{"compound": "Re-Ga compound Re2Ga", "space_group": "P6_3/mmc, hexagonal", "method": "DFT (PBEsol)", "phonon-limited electrical resistivity at 300 K in the lowest-resistivity direction [μΩ-cm]": 21.53, "ρ_max/ρ_min over crystal directions": 1.43, "resistivity of a square wire of width 8 nm at 300 K [μΩ-cm]": 32.0}